Computed values

Si₄₀C₄₄H₆₀ model of a-SiC:H at 42 at% H, reaction Si-H + HF → Si-F + H2 of one molecule with one Si-H bond, at one 1.48 Å bond picked as typical, with the attacked Si bonded to 1 H and 3 C, and the leaving H to 1 Si, at the transition state | r²SCAN+rVV10 (remark: the glass is a bond-switching model) | wavenumber of the imaginary mode with the remaining glass immobilised: 650 cm⁻¹ | distance of the departing hydrogen atom from the attacked silicon atom: 1.74 Å | distance between the attacked Si and the F of the molecule: 2.15 Å | separation between the incoming molecule's F and the transferred H: 1.33 Å | H–H distance between the leaving and transferred atoms: 0.86 Å
hydrogenated amorphous silicon carbonitride (a-SiCN:H, 39 at.% H, Si₃₆N₂₂C₂₈H₅₄ cell), reaction Si-CH3 + H2S → Si-SH + CH4 of one molecule with one Si-CH3 bond, at one 1.87 Å bond picked for a low product, with the attacked Si bonded to 2 N and 2 C, and the leaving C to 3 H and 1 Si at angles of 109°, 110° and 114° to the bond, at the transition state | r²SCAN+rVV10 (remark: the glass is a bond-switching model; other bonds change too) | wavenumber of the imaginary mode with the remaining glass immobilised: 893 cm⁻¹ | distance of the departing carbon atom from the attacked silicon atom: 2.37 Å | distance between the attacked Si and the S of the molecule: 3.81 Å | separation between the incoming molecule's S and the transferred H: 1.79 Å | distance between the leaving C and the transferred H: 1.31 Å
methylated silica glass (SiCOH) with three Si atoms for every two methyl groups (simulation cell Si₂₇C₁₈O₄₅H₅₄), reaction Si-O + H2 → Si-H + H-O of one molecule with one Si-O bond, at one 1.63 Å bond picked for a low product, with the attacked Si bonded to 3 O and 1 C, and the leaving O to 2 Si at an angle of 140° to the bond, at the transition state | r²SCAN+rVV10 (remark: the glass is a bond-switching model) | wavenumber of the imaginary mode with the remaining glass immobilised: 903 cm⁻¹ | distance of the departing oxygen atom from the attacked silicon atom: 1.87 Å | Si(attacked)–H(attacking, from the molecule) distance: 1.71 Å | internuclear distance r between the attacking and transferred H atoms of the molecule: 1.19 Å | distance between the leaving O and the transferred H: 1.09 Å
amorphous Si2N2O, reaction Si-O + H2O → Si-OH + H-O of one molecule with one Si-O bond, at one 1.63 Å bond picked for a low transition state, with the attacked Si bonded to 3 O and 1 N, and the leaving O to 2 Si at an angle of 122° to the bond, at the transition state | r²SCAN+rVV10 (remark: a learned potential made the glass; the attacked bond doesn't fully break) | wavenumber of the imaginary mode with the remaining glass immobilised: 1044 cm⁻¹ | distance of the departing oxygen atom from the attacked silicon atom: 1.84 Å | distance between the attacked Si and the O of the molecule: 1.77 Å | separation between the incoming molecule's O and the transferred H: 1.22 Å | distance between the leaving O and the transferred H: 1.22 Å